Computed values

crystal, case, functional, remark, net s spin on the atom (in its PAW sphere) [electrons], net p spin on the atom (in its PAW sphere) [electrons], net d spin on the atom (in its PAW sphere) [electrons]
a-InGaZnO4 at a low density of 4.75 g/cm³, "Zn atom (neighbours O at 1.90, 1.93 and 1.94 Å; H at 1.76 Å; nearest metal Zn at 2.92 Å; 1.76 Å from the defect) at interstitial H (charge 0; as H on metal; nearest metals Zn at 1.8 Å, Zn at 1.8 Å, In at 2.7 Å, Ga at 2.9 Å and In at 3.1 Å)", HSE06 on r²SCAN geometries, a learned potential made the glass; the structure isn't a minimum in HSE06; this form is never the stable one in HSE06, -0.001, 0.024, 0.041